## SrAu2ZnSn (space group I-4m2)
DFT-HSE06 results
density of states N(E) averaged over approximately EF ± 0.2 eV: 0.407 states/eV per atom

## Na2ZnSnSeS3 (space group Cm)
DFT-r2SCAN results
crystallographic density Dx: 3.280 g cm⁻³
nearest-neighbor distance averaged over all atoms: 2.471 Å
a-axis length: 7.892 Å
unit-cell edge length b: 7.788 Å
c lattice constant: 7.688 Å
β (conventional cell): 119.7 deg

## Pd-Au-Sn compound PdAu2Sn4 (space group R-3m)
SevenNet-0 (machine-learned potential) results
remark: doubtful: it relaxed to a cell whose proportions differ from the given one's by over 8%
Hill-averaged shear modulus GH: 8.19 GPa
E_Hill: 23.56 GPa
elastic modulus C11: 72.24 GPa
elastic modulus C12: 58.96 GPa
elastic modulus C13: 60.93 GPa
elastic modulus C33: 72.75 GPa

## beryllium aluminum telluride (BeAl2Te4) (space group I-4)
r2SCAN+rVV10 results
hole conductivity effective mass (directional harmonic mean): 0.347 m0

## CaNi4GeP2 (space group P4/mmm)
DFT-r2SCAN results
crystallographic density Dx: 6.183 g cm⁻³
nearest-neighbor distance averaged over all atoms: 2.347 Å
a-axis length: 3.886 Å
c lattice constant: 7.280 Å
mean bond length between the Ge site and its 8 nearest neighbours: 2.374 Å

## MgCd2SSe2 (space group P3m1)
PBE0 results
calculated lowest direct band-gap energy E_dir: 2.440 eV

## Li2ZnSiSe2S2 (space group C2)
DFT-PBEsol results
bulk modulus B0: 43 GPa

## CsSnTe2S (space group P1)
PET-OMat-S (machine-learned potential) results
remark: doubtful: the cell and its end members may not have kept one structure
mixing enthalpy with respect to P-1 CsSnS3 and P-1 CsSnTe3: 11.07 meV per atom